Calculated properties

- Zr4AuInC2 [P-6m2]: r2SCAN Fermi-level DOS projected onto Zr 4d orbitals (per eV per Zr atom) 0.68, Fermi-level DOS projected onto Au 5d orbitals (per eV per Au atom) 0.087, Fermi-level DOS projected onto In 5s orbitals (per eV per In atom) 0.031, Fermi-level DOS projected onto In 5p orbitals (per eV per In atom) 0.22, Fermi-level DOS projected onto C 2p orbitals (per eV per C atom) 0.11
- La3Zn [Immm, orthorhombic]: r2SCAN Fermi-level DOS projected onto La 5d orbitals (per eV per La atom) 1.04, Fermi-level DOS projected onto La 4f orbitals (per eV per La atom) 0.12, Fermi-level DOS projected onto Zn 3d orbitals (per eV per Zn atom) 0.013
- Y6PdTe2 [Pnma]: r²SCAN+rVV10 Fermi-level DOS projected onto Y 4d orbitals (per eV per Y atom) 0.78, Fermi-level DOS projected onto Pd 4d orbitals (per eV per Pd atom) 0.14, Fermi-level DOS projected onto Te 5s orbitals (per eV per Te atom) 0.011, Fermi-level DOS projected onto Te 5p orbitals (per eV per Te atom) 0.055
- Y4Si7 [C2/m, monoclinic]: r2SCAN Fermi-level DOS projected onto Y 4d orbitals (per eV per Y atom) 0.55, Fermi-level DOS projected onto Si 3p orbitals (per eV per Si atom) 0.22